Computed values

PBEsol predicts that Rb2NaGaI4 (P2/m) has an electron effective mass m* of 0.49 mₑ. PBEsol gives Li2SiN2 (I4/mmm) an electron effective mass m* of 0.34 mₑ. BEEF-vdW gives Sb4O2S2TeSe (Cm) an electron effective mass m* of 0.40 mₑ. r²SCAN predicts that CaAuAgGeTe4 (I-4) has an electron effective mass m* of 0.10 mₑ. TASK predicts that Sc2S2Te (Immm) has an electron effective mass m* of 0.84 mₑ. PBEsol gives PbBaTe2 (R-3m) an electron effective mass m* of 0.20 mₑ. r2SCAN-L predicts that PbHfGe2O8 (C2/m) has an electron effective mass m* of 0.30 mₑ. WC gives K2SiCl6 (Fm-3m) an electron effective mass m* of 0.53 mₑ.